Calculated properties

At the vdW-DF2 level, EtCOOH adsorbed on bare NiAl(110) (molecularly adsorbed at 1.08 per nm²) shows a d_min(O_ads-Al_surf) of 2.00 angstrom.